Simulation summary

| Compound | Space group | Theory | net spin moment [μB per atom] |
|---|---|---|---|
| FeRh4Zn2Sn | P4/mmm | DFT-HSE06 | 0.6 |